Calculated properties

Formula, Space group, Case, Method, Remark, Theoretical minimum direct band gap [eV], experiment
InSbSTe2, "R3m, No. 160", -, PBE+D3(BJ), doubtful: the gap is so narrow that the bands may be crossed or inverted, 0.227, -
CdPbS2, "R3m, No. 160", at the lattice parameters of PbCdSe2, rSCAN, -, 2.021, -
Y4Sc3InN8, P2/m, +2% uniaxial strain along [001], PBE, -, 0.346, -
ZnMg3S3Se, "Pmm2, No. 25", -, HSE06@PBE, -, 3.653, -
BiSbSe2Te, -, "sheet, +1.5% biaxial strain in its plane", HSE06@PBE, -, 1.736, -
ordered Ga0.5Al0.5As, "P-4m2, No. 115", -4.5% equibiaxial strain in (001), PBE+SOC, -, 1.227, -
Hf2ZrBa3O9, "P-3m1, No. 164", -, r2SCAN, -, 4.169, -
PbTiBa2O6, "P4/mmm, No. 123", -, PBEsol, -, 0.471, -
ordered Sn0.5Ge2.5N4, "R-3m, No. 166", at p = 8 GPa, r2SCAN, -, 2.362, -
NbTaAl2O8, "I-4, No. 82", -, PBE, -, 3.067, -
LiTaO3, R-3c, "+2% uniaxial strain along [0001], other dimensions held", PBEsol, -, 3.306, unstrained LiTaO3 (R3c): smallest direct gap = 4.9 eV (298 K)
S, "P3121, No. 152", +2.25% equibiaxial strain in (0001), GW (G0W0@PBEsol), -, 3.520, -